DFT results

With DFT (PBEsol), we obtain for Cr3MoNb2 (R-3m) a lowest zone-center optical phonon frequency (negative if imaginary) of 158.2 cm^-1. With DFT (r2SCAN), we obtain for La2MgY (P4mm) (+0.8% biaxial strain in the (001) plane) a lowest zone-center optical phonon frequency (negative if imaginary) of 61.68 cm^-1.